DFT results

HSE06, on the structure from r2SCAN+U, of the electrons alone, at long wavelengths gives Bi2FeGaO6 in R3 a n of 2.391 and a refractive index anisotropy (Δn) of 0.093.
HSE06, of the electrons alone, at long wavelengths predicts that RaYInO4 in Pca2_1, No. 29 has a n of 1.975 and a refractive index anisotropy (Δn) of 0.031.